Computed values

compound & space group & system & method & remark & result \\
\hline
gaseous NiCl2 & - & name: nickel dichloride & binary-encounter-Bethe (BEB) theory on G0W0 levels//ωB97X-D3(BJ) & not checked against measurements & electron-impact total ionization cross section (TICS) at 12 eV 0.0110 Å²; electron-impact total ionization cross section (TICS) at 15 eV 1.19 Å²; electron-impact total ionization cross section (TICS) at 20 eV 3.38 Å²; electron-impact total ionization cross section (TICS) at 30 eV 6.30 Å²; electron-impact total ionization cross section (TICS) at 50 eV 8.82 Å²; electron-impact total ionization cross section (TICS) at 70 eV 9.44 Å² \\
WC & P-6m2 & F bound to the C vacancy, F coordinated by 6 W and 8 C, vacancy formation energy included, F referenced to F₂ gas and removed C to elemental C & PBEsol on rescaled r2SCAN geometries & not checked against measurements & E_sol (no ZPE) 0.86 eV; solution energy including r2SCAN zero-point energy 0.89 eV \\